r2SCAN meta-GGA predicts that a neutral missing N atom (site 2 of 3) in hexagonal TaNb4N5 (P-6m2) (supercell size: 40 atoms) has an average outward displacement of the defect's nearest neighbors of 0.015 Å and a displacement d_max of the most displaced host atom of 0.025 Å.
rVV10 gives a neutral Mn vacancy (site 2 of 2) in MnSb2Se4 (P-1) (28-atom cell) (remark: not the ground state) an average outward displacement of the defect's nearest neighbors of 0.013 Å and a displacement d_max of the most displaced host atom of 0.237 Å.
DFT (PBEsol) predicts that a neutral missing Cd atom in trigonal CdZnTe2 (P3m1) (supercell size: 36 atoms) has an average outward displacement of the defect's nearest neighbors of -0.317 Å and a displacement d_max of the most displaced host atom of 0.356 Å.
DFT (PBEsol) predicts that neutral antisite Hf on the Sn sublattice (site 2 of 2) in monoclinic HfSnO4 (Cm) (supercell size: 36 atoms) has an average outward displacement of the defect's nearest neighbors of 0.006 Å and a displacement d_max of the most displaced host atom of 0.066 Å.
DFT (PBE) predicts that a neutral missing P atom in cubic Ca3PI3 (Pm-3m) (supercell size: 28 atoms) has an average outward displacement of the defect's nearest neighbors of 0.292 Å and a displacement d_max of the most displaced host atom of 0.292 Å.
DFT (PBE) predicts that a neutral As vacancy in CuAu-ordered GaAlAs2 (P-4m2) (32-atom cell) has an average outward displacement of the defect's nearest neighbors of -0.208 Å and a displacement d_max of the most displaced host atom of 0.383 Å.
PBE+D3(BJ) gives a neutral missing Te atom (next to 3 Bi) in rhombohedral MnBi2Te4 (R-3m) (supercell size: 28 atoms) an average outward displacement of the defect's nearest neighbors of -0.198 Å and a displacement d_max of the most displaced host atom of 0.216 Å.
DFT (PBE) predicts that neutral antisite Zr on the Nb sublattice in hexagonal ZrNbN2 (P-6m2) (supercell size: 36 atoms) has an average outward displacement of the defect's nearest neighbors of 0.044 Å and a displacement d_max of the most displaced host atom of 0.046 Å.
DFT (PBEsol) gives neutral antisite C on the Si sublattice in tetragonal SiC (I-4m2) (32-atom simulation cell, +1% equibiaxial strain parallel to (001)) an average outward displacement of the defect's nearest neighbors of -0.221 Å and a displacement d_max of the most displaced host atom of 0.221 Å.
DFT (PBE) predicts that a neutral missing Ti atom in orthorhombic ZrTiSi2 (Pmn21) (supercell size: 32 atoms) has an average outward displacement of the defect's nearest neighbors of -0.070 Å and a displacement d_max of the most displaced host atom of 0.122 Å.
DFT (PBEsol) predicts that a neutral missing Mg atom (7-fold site) in alpha-Mg3Sb2 (45-atom simulation cell, -1.5% equibiaxial strain parallel to (0001)) has an average outward displacement of the defect's nearest neighbors of -0.151 Å and a displacement d_max of the most displaced host atom of 0.343 Å.
DFT (PBE) predicts that neutral antisite Mg on the Zn sublattice (site 2 of 2) in orthorhombic MgCd2Zn3O6 (C222) (supercell size: 24 atoms) has an average outward displacement of the defect's nearest neighbors of -0.015 Å and a displacement d_max of the most displaced host atom of 0.017 Å.
DFT (PBEsol) gives a neutral missing O atom (site 7 of 8) in trigonal MgZn3O4 (P3m1) (supercell size: 48 atoms) an average outward displacement of the defect's nearest neighbors of -0.223 Å and a displacement d_max of the most displaced host atom of 0.319 Å.
DFT (PBEsol) predicts that neutral antisite B on the C sublattice in tetragonal CaTiB4C4 (P4/m) (supercell size: 40 atoms) has an average outward displacement of the defect's nearest neighbors of 0.063 Å and a displacement d_max of the most displaced host atom of 0.133 Å.
DFT (PBE) gives a neutral Ta vacancy (next to 9 Ge and 1 Si) in Ta3Ge5Si (C2) (27-atom cell) an average outward displacement of the defect's nearest neighbors of -0.059 Å and a displacement d_max of the most displaced host atom of 0.195 Å.
DFT (PBEsol) gives a neutral Te vacancy (6-fold site) in Sb4Se3Te3 (P-1) (30-atom cell) an average outward displacement of the defect's nearest neighbors of -0.167 Å and a displacement d_max of the most displaced host atom of 0.303 Å.
DFT (PBEsol) predicts that a neutral missing Lu atom in rhombohedral LaLuCO (R3m) (supercell size: 28 atoms) has an average outward displacement of the defect's nearest neighbors of 0.364 Å and a displacement d_max of the most displaced host atom of 0.430 Å.
DFT (PBEsol) gives a neutral missing N atom in tetragonal ScCo6InN2 (P4/mmm) (supercell size: 40 atoms) an average outward displacement of the defect's nearest neighbors of -0.011 Å and a displacement d_max of the most displaced host atom of 0.061 Å.
DFT (PBEsol) gives neutral antisite P on the As sublattice (site 3 of 3) in orthorhombic Ga8PAs6Sb (Pmm2) (supercell size: 32 atoms) an average outward displacement of the defect's nearest neighbors of -0.071 Å and a displacement d_max of the most displaced host atom of 0.072 Å.
DFT (PBE) predicts that a neutral C vacancy (site 2 of 2) in Ti4C3N (R-3m) (32-atom cell) has an average outward displacement of the defect's nearest neighbors of 0.078 Å and a displacement d_max of the most displaced host atom of 0.079 Å.
rev-vdW-DF2 gives a neutral N vacancy (site 1 of 2) in BN (P-6m2) (36-atom cell) an average outward displacement of the defect's nearest neighbors of -0.072 Å and a displacement d_max of the most displaced host atom of 0.072 Å.
DFT (PBE) gives a neutral In vacancy (site 1 of 2) in In2GaAlSb4 (R3m) (32-atom cell) an average outward displacement of the defect's nearest neighbors of -0.385 Å and a displacement d_max of the most displaced host atom of 0.403 Å.
DFT (PBE) gives a neutral missing Nb atom in monoclinic YNbO4 (P21) (supercell size: 24 atoms) an average outward displacement of the defect's nearest neighbors of 0.302 Å and a displacement d_max of the most displaced host atom of 0.884 Å.
DFT (PBE) predicts that a neutral missing Cl atom in cubic CsKTeCl6 (F-43m) (supercell size: 36 atoms) has an average outward displacement of the defect's nearest neighbors of -0.305 Å and a displacement d_max of the most displaced host atom of 0.501 Å.